First-principles data

We ran r2SCAN+rVV10 on Fe2Co3Mn (space group P4mm) and found that its calculated E_gap is 0.00 eV.

We ran rev-vdW-DF2 on Ag3Pd (space group Pm-3m) and found that its calculated E_gap is 0.00 eV.

We ran LDA+SOC on Ta4CP2N (space group P-3m1) and found that its calculated E_gap is 0.00 eV.

When Au3Al (space group P6_3/mmc) is calculated with LDA, the calculated E_gap is 0.00 eV.